Computed values

formula & symmetry & system & functional & minimum Br-Si distance [Å] & minimum Br-Ir distance [Å] & d(Br–V_Si) with the vacancy at the nearest ideal Si site [Å] & jump length of Br [Å] \\
\hline
IrSi & Pnma, #62 & bromine diffusing interstitially, stable site: Br on an Si site with the Si kicked out, topmost saddle for [010] hopping, Br surrounded by 4 Si and 4 Ir, host Si pushed off-site & r2SCAN & 2.31 & 2.37 & 1.39 & 1.70 \\